Calculated properties

Calculations on the MnCo5Ga6(001) surface (space group Immm, #71) (t_film = 12.0 Å) with r²SCAN+rVV10 (remark: doubtful: it includes the strain energy of another functional's geometry) yield a γ_surf of 1.68 J m-2.
Calculations on BeCu2SnS4 (space group C2, #5) with PBEsol (remark: doubtful: it relaxed to a cell whose proportions differ from the given one's by over 8%) yield an average electron effective mass of 0.15 mₑ.
With MS-B86bl, we obtain for NiB (space group Cmcm, #63) a DOS within ~0.4 eV of EF of 0.294 states/eV per atom.
With HISS, we obtain for the ordered Ga0.5Al0.5As0.5Sb0.5(010) surface (space group Pmm2, #25) (t_film = 10.5 Å) (remark: doubtful: it includes the strain energy of another functional's geometry) a γ_surf of 0.70 J m-2.
Calculations on La3Ga3Al8 (space group Immm) with r2SCAN yield a cell parameter a of 4.468 Å, a lattice parameter b of 10.20 Å and a lattice parameter c of 12.92 Å.
Calculations on the YScIn2N4(100) surface (space group I-4m2, #119) (t_film = 9.4 Å) with vdW-DF3-opt1 yield a calculated electronic band gap of 0.89 eV.
With MACE-MPA-0 (machine-learned potential), we obtain for a substitutional Pb impurity at the Ti site (next to 10 Pd and 4 Ti) in Ti3Pd5 (space group P4/mmm, #123) (1/12 substitution) a substitutional energy of 1.59 eV.
Calculations on the Sr2AuN(11-20) surface (space group R3m, #160) (t_film = 3.8 Å) with r2SCAN yield a γ_surf of 0.55 J m-2.
Calculations on a neutral Rh vacancy in SrCa3Rh (space group P-1, #2) (30-atom simulation cell) with r²SCAN+SOC yield a DOS within ~0.4 eV of EF of 0.739 states/eV per atom.
With SOGGA, we obtain for the CaNbB4(11-20) surface (space group P6/mmm, #191) (t_film = 9.3 Å) a work function Φ of 3.50 eV.
With MACE-MPA-0 (machine-learned potential), we obtain for the (110) surface of SrCaSi (space group F-43m) (7.8 Å film) a γ_surf of 0.62 J m-2.
With r2SCAN, we obtain for a neutral Ti-on-Nb antisite defect in TiNbCSn (space group P-3m1, #164) (32-atom simulation cell) an average outward displacement of the defect's nearest neighbors of -0.042 Å and a maximum change in position of a host atom of 0.042 Å.